First-principles data

At the MACE-MPA-0 (machine-learned potential) level, neutral Vac_N (site 3 of 8) in Ge5SiN8 [Pm] (28-atom cell, from the pure elements) shows a defect formation energy of 2.0 eV. According to MACE-MPA-0 (machine-learned potential), neutral Se_Te (site 1 of 3) in Cd2SeTe [P1] (24-atom cell, from the pure elements) has a defect formation energy of -0.3 eV. At the DFT (PBE) level, neutral Vac_Se (site 3 of 5) in Cd4MgSe5 [Cm] (30-atom cell, from the pure elements) shows a defect formation energy of 2.7 eV. At the r2SCAN+rVV10 level, neutral Re_i in MoRe3O12 [P4/mmm] (32-atom cell, from the pure elements) (remark: doubtful: it includes the strain energy of another functional's geometry) shows a defect formation energy of 2.7 eV. At the DFT (PBEsol) level, a neutral In vacancy in Cu2InAlSe4 [P-3m1] (32-atom cell, from the pure elements) (remark: doubtful: it includes the strain energy of another functional's geometry) shows a defect formation energy of 2.6 eV. At the DFT-LDA level, neutral Vac_Se (next to 3 In) in GaInSe2 [P63mc] (32-atom cell, from the pure elements) (remark: doubtful: it includes the strain energy of another functional's geometry) shows a defect formation energy of 2.2 eV. According to MACE-MPA-0 (machine-learned potential), neutral Li_i in GeSi3O8 [C2] (24-atom cell, from the pure elements) has a defect formation energy of -1.0 eV. According to MS2, neutral Ga_Al (site 2 of 2) in Al3Ga2P3As2 [Imm2] (30-atom cell, from the pure elements) (remark: doubtful: it includes the strain energy of another functional's geometry) has a defect formation energy of 0.6 eV. At the DFT (PBEsol) level, a neutral Cu-on-Al antisite (next to 8 Al and 4 Cu) in Al2Cu [Pmmm] (36-atom cell, Al-rich) shows a defect formation energy of 0.0 eV. At the MACE-MPA-0+D3(BJ) (machine-learned potential) level, neutral Sn_i in stannite SnCdCu2S4 [I-42m] (32-atom cell, from the pure elements) shows a defect formation energy of 2.1 eV. At the PET-OMat-S (machine-learned potential) level, neutral Vac_Ge in SnCd2GeO6 [R3] (40-atom cell, from the pure elements) shows a defect formation energy of 10.3 eV. At the DFT (r2SCAN) level, neutral Cu_i in half-Heusler PdScSb [F-43m] (24-atom cell, from the pure elements) shows a defect formation energy of 1.5 eV. At the DFT-LDA level, neutral Vac_As (next to 4 Ga) in AlGa2As3 [P3m1] (24-atom cell, from the pure elements) (remark: doubtful: it includes the strain energy of another functional's geometry) shows a defect formation energy of 3.2 eV. According to PET-OMat-S (machine-learned potential), neutral Vac_Sn (next to 1 Ge and 3 Sn) in GeSn7 [P-43m] (32-atom cell, Sn-rich) has a defect formation energy of 1.5 eV. At the PET-MAD-S 1.6 (machine-learned potential) level, neutral Zr_Hf in Zr3HfC4 [Pm-3m] (32-atom cell, from the pure elements) shows a defect formation energy of 0.1 eV. At the DFT (PBE) level, neutral Ag_i in Ag2K2SeTe [P4mm] (24-atom cell, from the pure elements) (remark: doubtful: it includes the strain energy of another functional's geometry) shows a defect formation energy of 2.2 eV. According to DFT (PBE), neutral Vac_Nb in Ru2NbTi [Fm-3m] (32-atom cell, from the pure elements) has a defect formation energy of 1.1 eV. According to DFT (PBEsol), neutral As_Sb (site 1 of 2) in Ga5P2AsSb2 [Cm] (30-atom cell, from the pure elements) has a defect formation energy of -0.5 eV. At the DFT (r2SCAN) level, neutral Al_Mg in Al2Mg [P-3m1] (27-atom cell, Al-rich) (remark: doubtful: it includes the strain energy of another functional's geometry) shows a defect formation energy of 0.0 eV. According to PW91, neutral Be_Si in NiBe4Si [F-43m] (24-atom cell, from the pure elements) (remark: doubtful: it includes the strain energy of another functional's geometry) has a defect formation energy of -1.1 eV. According to DFT (PBE), a neutral Ti-on-Zr antisite in ZrTiSi2 [Pmn21] (32-atom cell, from the pure elements) has a defect formation energy of 0.5 eV. At the MACE-MPA-0 (machine-learned potential) level, a neutral Pd-on-Ga antisite (9-fold site) in PdGa5 [I4/mcm] (48-atom cell, Ga-rich) shows a defect formation energy of 0.7 eV. At the SevenNet-l3i5 (machine-learned potential) level, a neutral Si vacancy (14-fold site) in HfTiSi4 [F222] (36-atom cell, from the pure elements) shows a defect formation energy of 1.6 eV. According to DFT (PBE), neutral B_i in Co21Fe2B6 [Fm-3m] (29-atom cell, from the pure elements) has a defect formation energy of -0.1 eV. According to PBE+D3, a neutral Al vacancy in MgZnAl4O8 [F-43m] (28-atom cell, from the pure elements) (remark: doubtful: it includes the strain energy of another functional's geometry) has a defect formation energy of 11.9 eV. At the DFT-LDA level, neutral Vac_N (next to 1 Al) in AlIn2N3 [Imm2] (30-atom cell, from the pure elements) (remark: doubtful: it includes the strain energy of another functional's geometry) shows a defect formation energy of 3.1 eV. According to PBE+D3, neutral P_Sb in Al4N2SbP [Pm] (32-atom cell, from the pure elements) (remark: doubtful: it includes the strain energy of another functional's geometry) has a defect formation energy of -1.5 eV. According to DFT-LDA, a neutral Ge vacancy in GeSi3C3Sn [P3m1] (32-atom cell, from the pure elements) (remark: doubtful: it includes the strain energy of another functional's geometry) has a defect formation energy of -0.5 eV. According to SevenNet-l3i5 (machine-learned potential), neutral Se_Mo (next to 3 S and 3 Te) in Mo2S2SeTe [P3m1] (24-atom cell, from the pure elements) (remark: doubtful: it includes the strain energy of another functional's geometry) has a defect formation energy of 4.1 eV. At the DFT (PBEsol) level, neutral Lu_Al (12-fold site) in Al6ThLu [P-6m2] (24-atom cell, from the pure elements) shows a defect formation energy of 1.0 eV. At the DFT (PBEsol) level, a neutral Te vacancy in SnCdTe2 [R-3m] (28-atom cell, from the pure elements) shows a defect formation energy of 1.8 eV. At the PET-OMat-S (machine-learned potential) level, neutral Vac_In in In4Sb3As [P-43m] (32-atom cell, from the pure elements) shows a defect formation energy of 2.2 eV.